formula  space group  system  theory  formation energy [eV per atom]
K3AgTe2  Ibam  -  r2SCAN  -0.93
Sc2SbTe3  P3m1  -  r2SCAN+rVV10  -1.07
Cs2KAs  F-43m  -  r2SCAN  -0.41
TaFeAl2  Pnma  -  r2SCAN  -0.33
CoSn2Si2  P1  without spin polarization  r2SCAN  -0.16
Al2W3N6  Cm  -  r2SCAN  -0.95
AuAlWO6  P222  -  r2SCAN  -1.92
KLaAg6Sc3NbO12  P312  -  r2SCAN  -2.19
HfOSe  P213  -  r2SCAN+rVV10  -2.66
Te2S  P21  -  r2SCAN+rVV10  0.04
SrPbLa2Ni2Ru2O12  P-1  -  r2SCAN  -2.09
Y2Mg4C3Se  P21/m  -  r2SCAN  -0.47
Y3BiO6  P1  -  r2SCAN+rVV10  -3.25
BaCa2MnPHF4  R3m  -  r2SCAN  -2.80
Ag2ZnRuO4  C2/m  -  r2SCAN  -0.91
Na2MnN2  Ibam  -  r2SCAN  -0.38
YTa3N6  Cmcm  -  r2SCAN  -1.40
Mn3Ga  Pm-3m  -  r2SCAN  -0.12
Ba3Y2P4  C2/m  -  r2SCAN  -1.43
Cr4B  P4/mcc  -  r2SCAN  0.27
BaCuO2  P42/mmc  -  r2SCAN+U  -1.88
Sr3PtN2S2  P1  -  r2SCAN  -1.47
Pd2Au2MoTe5  C2/m  -  r2SCAN+rVV10  -0.07
ThIrCu  Pnma  -  r2SCAN  -0.65
SrInRuO5  P21/c  -  r2SCAN  -1.81
BiCo2MoO4NF2  I4mm  -  r2SCAN+rVV10  -1.46
MgIn2Se4  I-4  -  HSE06  -0.89
AlGe2N3  Pnma  -  r2SCAN  -0.45
BiSnTe3  P-31m  -  r2SCAN+rVV10  -0.21
Y3Ge  P21/m  -  r2SCAN  -0.46
CuZn3O3  P21212  -  r2SCAN  -1.32
SeO  P1  -  r2SCAN+rVV10  -0.54